* O19 Sr7 W4 (C2/m), NM calculation: r2SCAN atomic volume 13 A^3/atom